Computed values

formula & space group & theory & polycrystalline shear modulus in the Voigt-Reuss-Hill approximation [GPa] & VRH Young's modulus [GPa] & elastic stiffness constant C$_{11}$ [GPa] & elastic stiffness constant C$_{12}$ [GPa] & elastic stiffness constant C$_{13}$ [GPa] & elastic stiffness constant C$_{33}$ [GPa] \\
\hline
NbPt$_8$ & No. 139 & SevenNet-l3i5 (machine-learned potential) & 53.33 & 148.8 & 315.3 & 177.4 & 212.1 & 294.5 \\